Computed values

Ca2Pd6Te (C2/m); r²SCAN; Ca-3d N(EF) per eV per Ca atom: 0.20; Pd-4d N(EF) per eV per Pd atom: 0.43; Te-5s N(EF) per eV per Te atom: 0.060; Te-5p N(EF) per eV per Te atom: 0.74